Simulation summary

formula	space group	case	theory	remark	result
Mg2Cd2Se2TeS	P1	-	DFT-PBEsol	-	mean electronic relative permittivity 6.048; long-wavelength refractive index (mean over directions) 2.459
IrNaRbCsCl₆	F-43m	-	DFT (LDA)	doubtful	mean electronic relative permittivity 3.321; long-wavelength refractive index (mean over directions) 1.822
BiCdInBr₆	P312	-	DFT-PBEsol	-	mean electronic relative permittivity 4.994; long-wavelength refractive index (mean over directions) 2.235
Zn₃Mg₂Se₅	R3m	-	r2SCAN+D3(BJ)	-	mean electronic relative permittivity 5.435; long-wavelength refractive index (mean over directions) 2.331; birefringence (extraordinary less ordinary index) -0.041
LiNa₂SbSe₄	I-4	-	AM05	-	mean electronic relative permittivity 5.508; long-wavelength refractive index (mean over directions) 2.347
NaBeAs	P4/nmm	-	r2SCAN+D3(BJ)-ATM	-	mean electronic relative permittivity 7.277; long-wavelength refractive index (mean over directions) 2.698
ZnBeSeTe	R3m	uniaxial strain ∥ [1-100]: +4.5%	DFT-PBEsol	doubtful	mean electronic relative permittivity 7.618; long-wavelength refractive index (mean over directions) 2.760
Mg₃BeTe₂S₂	Cm	-	DFT-PBEsol	-	mean electronic relative permittivity 5.515; long-wavelength refractive index (mean over directions) 2.349
Ge₃N₂O₃	Cmcm	-	HLE16	-	mean electronic relative permittivity 4.733; long-wavelength refractive index (mean over directions) 2.175
KTe	Pbam	-1.6% (001) biaxial strain	SOGGA11	doubtful	mean electronic relative permittivity 7.848; long-wavelength refractive index (mean over directions) 2.801
NbScSr₂O₆	R-3	-	N12	-	mean electronic relative permittivity 4.841; long-wavelength refractive index (mean over directions) 2.200; birefringence (extraordinary less ordinary index) -0.018
HfMg₆O₈	Fm-3m	-	HLE16	-	mean electronic relative permittivity 2.941; long-wavelength refractive index (mean over directions) 1.715; birefringence (extraordinary less ordinary index) 0.000